DFT results

detailed balance with unit sticking on r²SCAN+rVV10//rev-vdW-DF2 predicts that CH3CHO adsorbed on Mo(110) (remark: the same calculation in rev-vdW-DF2 missed its lab check on binding energies) has a log10 of the desorption rate constant in s⁻¹ (200 °C) of -7.5, a log10 of the desorption rate constant in s⁻¹ (300 °C) of -3.1 and a log10 of the desorption rate constant in s⁻¹ (400 °C) of 0.0.